Simulation summary

zinc-blende GaSb (F-43m), (110) surface, 8.8 Å film by GGA-PBE → theoretical E_gap 0.51 eV; vs measured: bulk GaSb (zinc-blende, F-43m): band gap 0.68 eV (direct)
AlAsGaIn2P3 (Pmm2) by GGA-PBE → theoretical E_gap 0.82 eV